DFT results

According to r2SCAN+rVV10, a (211)-oriented cubic Sc₂RuRh surface (space group Fm3̄m) has an electron work function of 3.64 eV.
At the DFT (r2SCAN) level, a (011)-oriented orthorhombic PaZrCo surface (space group Fddd) (without spin polarization) shows an electron work function of 3.17 eV.
At the DFT (PBEsol) level, a (101̄0)-oriented rhombohedral CrTa₁₁N₁₂ surface (space group R32) shows an electron work function of 4.65 eV.
At the DFT (r2SCAN) level, a (112̄0)-oriented rhombohedral Mg₂Pt₃Sn₂ surface (space group R3m) shows an electron work function of 4.31 eV.
According to r2SCAN+rVV10, a (113)-oriented tetragonal HfCuSi₂ surface (space group P4/nmm) has an electron work function of 4.19 eV.
According to DFT (r2SCAN), a (100)-oriented cubic Ni₃O₄ surface (space group Fd3̄m) has an electron work function of 5.49 eV.
At the DFT (r2SCAN) level, a (114)-oriented tetragonal V₅SiC₂ surface (space group I4/mcm) shows an electron work function of 4.24 eV.
At the DFT (r2SCAN) level, a (010)-oriented orthorhombic ZrTiN surface (space group Pmmn) shows an electron work function of 3.15 eV.
At the DFT (r2SCAN) level, a (221)-oriented orthorhombic LaFe₃Al₂ surface (space group Cmmm) shows an electron work function of 3.55 eV.
At the DFT (r2SCAN) level, a (0001)-oriented α2-trititanium aluminide surface shows an electron work function of 4.32 eV.
At the DFT (r2SCAN) level, the (211) surface of La3Ni6Ga2 (space group Im-3m) (no spin) shows an electron work function of 2.59 eV.
At the DFT (LDA) level, a (213̄1)-oriented hexagonal SrPd₅ surface (space group P6/mmm) shows an electron work function of 4.58 eV.
At the DFT (r2SCAN) level, the (210) surface of HfNbGe (space group Pnma) shows an electron work function of 4.26 eV.
At the DFT (r2SCAN) level, a (010)-oriented orthorhombic LaPdIn₂ surface (space group Cmcm) shows an electron work function of 3.02 eV.
According to DFT (r2SCAN), the (110) surface of GdFe2GeC (space group Cmcm) has an electron work function of 2.84 eV.
At the DFT (r2SCAN) level, the (-113) surface of Zr15N16 (space group P-1) shows an electron work function of 2.20 eV.
At the DFT (r2SCAN) level, a (210)-oriented orthorhombic ZrNiGe surface (space group Pnma) (without spin polarization) shows an electron work function of 4.26 eV.
According to DFT (r2SCAN), a (010)-oriented orthorhombic TiMnSi₂ surface (space group Pbam) has an electron work function of 3.83 eV.
According to DFT (PBEsol), a (112̄3)-oriented rhombohedral Y₂Co₃Si surface (space group R3̄m) (without spin polarization) has an electron work function of 3.50 eV.
According to DFT (r2SCAN), a (101̄4)-oriented hexagonal Ba₃Ga₅ surface (space group P6₃/mmc) has an electron work function of 2.70 eV.
At the DFT (r2SCAN) level, a (010)-oriented orthorhombic Y₅Fe₂Te₂ surface (space group Cmcm) shows an electron work function of 2.71 eV.
At the RPBE level, a (101)-oriented orthorhombic Ru₅PtGa₆ surface (space group Immm) shows an electron work function of 4.30 eV.
According to DFT (r2SCAN), a (116)-oriented tetragonal ScMn₂Al₅ surface (space group I4/mmm) has an electron work function of 4.09 eV.
According to DFT (r2SCAN), the (10-17) surface of CeSiO (space group R-3m) has an electron work function of 3.04 eV.
At the r2SCAN+rVV10 level, the (40-1) surface of In3Te2Se2 (space group C2/m) shows an electron work function of 4.55 eV.
According to DFT (r2SCAN), a (112̄)-oriented monoclinic Fe₇Ni₃ surface (space group C2/m) has an electron work function of 4.78 eV.
At the r2SCAN+rVV10 level, a (110)-oriented orthorhombic YNi₂Ga surface (space group Pnma) (without spin polarization) shows an electron work function of 4.10 eV.
At the DFT (r2SCAN) level, a (0001)-oriented trigonal PbPt₂O₆ surface (space group P3̄1m) shows an electron work function of 5.55 eV.
At the DFT (r2SCAN) level, a (101)-oriented orthorhombic CaPdCu surface (space group Imma) shows an electron work function of 2.85 eV.
At the r2SCAN+rVV10 level, the (10-1) surface of Sc6Bi5Te (space group C2/m) shows an electron work function of 3.91 eV.
According to r2SCAN+rVV10, a (102)-oriented tetragonal Sr₅Ge₃ surface (space group I4/mcm) has an electron work function of 2.79 eV.
According to DFT (r2SCAN), a (110)-oriented orthorhombic Sc₃Ni₂Al₄ surface (space group Cmcm) has an electron work function of 3.90 eV.